DFT results

HSE06 gives kalsilite AlKSiO4 (P31c, #159) a theoretical energy band gap of 6.39 eV.

r2SCAN predicts that ZrBr2 (P6_3/mmc, #194) has a mh* along the heaviest direction of 3.70 m_0, a separation ΔE between the top valence band and the next lower band at the hole band edge of 0.10 eV, a smallest splitting between the lowest and next conduction bands near the conduction band minimum of 0.37 eV, a minimum splitting between the top two valence bands near the VBM of 0.00 eV, a r2SCAN mean effective mass m* of the heavier carrier type of 0.67 m_0 and an electron–hole directional contrast (r2SCAN) of 7.7.

r2SCAN predicts that HfLuRbO4 (P2/m, #10) has a net spin moment of 0.00 μ_B/atom.

r2SCAN gives PbBaP2S6 (Pc, #7) (remark: without LO-TO splitting) a highest Γ-point phonon frequency of 596 cm⁻¹.

r2SCAN gives NaAu(SO4)2 (P21/c) a ΔEf of -1.29 eV per atom.

HSE06 gives half-Heusler ScAuSn (F-43m) a theoretical energy band gap of 0.31 eV.

r2SCAN+rVV10 predicts that ZrGeSb (P4/nmm, #129) has a calculated density of 7.53 g/cm^3, an energy relative to competing phases of -15 meV/atom, a cohesive energy (E_coh) of 4.94 eV per atom and an electronic DOS g(EF) of 0.31 per eV per atom.

r2SCAN+rVV10 predicts that KTlBi2S4 (Imma) has a ΔEf of -0.71 eV per atom.

r2SCAN, on the structure from HSE06, of the electrons alone, at long wavelengths gives W3TiCs2O12 (Cm, #8) an index of refraction computed with r²SCAN of 2.179 and a Δn (r2SCAN) of 0.145.

HSE06 predicts that PdP8 (C2/m, #12) has a theoretical minimum direct band gap of 1.10 eV.

r2SCAN gives Li2CuSn (F-43m) a transparency bandwidth above the lowest plasmon energy of 0.50 eV, a width of the photon-energy range with indefinite permittivity of 0.00 eV, a chroma √(a*² + b*²) of 58, a CIELAB L* of 67, an a* (CIE 1976 L*a*b*) of 53 and a CIELAB b* of 22.

r2SCAN gives TiOF2 (C2/m, #12) an average volume per atom of 11.4 Å3/atom.

r2SCAN+rVV10 predicts that ScCsI4 (I4_1/a, #88) has an average volume per atom of 49.4 Å3/atom.

r2SCAN+rVV10 gives TaI3F6 (P1) a theoretical minimum direct band gap of 1.48 eV.

rev-vdW-DF2 gives K2MgPdF6 (I4/mmm) (no spin) a theoretical minimum direct band gap of 1.11 eV.

r2SCAN, for one domain at 0 K predicts that BaGeP2S6 (P2_1, #4) has an unsigned longitudinal piezoelectric modulus d in the c direction of 0.0 pC/N.